Q: What does r2SCAN meta-GGA give for Sr2Rh4AuSn3 (space group P-4m2)?
A: The magnitude of e²qQ/h at the Au site is 10.1 MHz and the highest zero-field quadrupole resonance frequency of the Au nuclei is 5.05 MHz.

Task: estimate the r²SCAN+rVV10 result for K2AuCl4 (space group P4/mmm).
Answer: magnitude of e²qQ/h at the Au site 310 MHz and highest zero-field quadrupole resonance frequency of the Au nuclei 155 MHz